Computed values

According to DFT (LDA), orthorhombic ordered W₀.₅Mo₀.₅PI (space group Pmc2₁, no. 26) (at 1 GPa) has an electronic density of states near the Fermi level (within about 0.4 eV) of 0.595 states/eV per atom.
At the optB88-vdW level, omega-B₂W (at 8 GPa) shows an electronic density of states near the Fermi level (within about 0.4 eV) of 0.264 states/eV per atom.
According to WC, rhombohedral BaMn₄O₈ (space group R3̄m, no. 166) has an electronic density of states near the Fermi level (within about 0.4 eV) of 0.398 states/eV per atom, a spin polarization near E_F of -99.05 % and a maximum spin magnetic moment on a single atom of 2.340 μ_B.
According to DFT-PBEsol, orthorhombic B₃Cr₂W (space group Cmcm, no. 63) has an electronic density of states near the Fermi level (within about 0.4 eV) of 0.644 states/eV per atom and an energy difference ΔE with respect to the Amm2 ordered configuration of -3.854 meV per atom.
At the optB88-vdW level, orthorhombic BCo₂Ni (space group Pnma, no. 62) ((001)-plane biaxial strain: +2.25%, cell clamped out of plane) shows an electronic density of states near the Fermi level (within about 0.4 eV) of 1.064 states/eV per atom, a spin polarization near E_F of -52.42 % and a maximum spin magnetic moment on a single atom of 1.137 μ_B.
According to DFT-PBE, tetragonal Ba₃O₉TaTi₂ (space group P4/mmm, no. 123) (uniaxially strained by -1% along [110]) has an electronic density of states near the Fermi level (within about 0.4 eV) of 0.187 states/eV per atom, a spin polarization near E_F of 17.52 %, a strain energy per atom of 1.168 meV per atom and a uniaxial tensile stress (negative in compression) of -2.610 GPa.
At the r²SCAN+rVV10 level, Nb5N6 (space group P63/mcm) (remark: doubtful) shows an electronic density of states near the Fermi level (within about 0.4 eV) of 0.279 states/eV per atom.
According to DFT (LDA), orthorhombic IrO₈RuTi₂ (space group Cmm2, no. 35) (uniaxially strained by -2% along [010]) has an electronic density of states near the Fermi level (within about 0.4 eV) of 0.450 states/eV per atom and a maximum spin magnetic moment on a single atom of 0.001 μ_B.